Simulation summary

Crystal	Case	Functional	Remark	Result
amorphous Nb2O5 network	reaction Nb-O + NH3 → Nb-NH2 + H-O of one molecule with one Nb-O bond, at one 2.01 Å bond picked as typical, with the attacked Nb bonded to 5 O, and the leaving O to 3 Nb at angles of 105° and 124° to the bond	r2SCAN on r2SCAN+rVV10 geometries	barely checked against measurements; a learned potential made the glass; other bonds change too; probably about 0.2 eV too low, to judge by coupled cluster on molecules; the search is unsure in glasses with a metal	transition-state energy relative to the gas-phase molecule and pristine glass 2.01 eV
α-cristobalite SiO2(101) with 4.9 single silanols per nm²	one impact of a neutral 50 eV Ar atom, incident along the normal, on a line that passes 0.60 Å from H 0.1 Å above the top and 1.31 Å from O 0.3 Å below the top, slab at 0 K	r2SCAN molecular dynamics	the total energy wasn't well conserved; one trajectory, not a mean	max. recoil KE of any Si slab atom 1.83 eV; max. recoil KE of any O slab atom 8.35 eV; max. recoil KE of any H slab atom 4.39 eV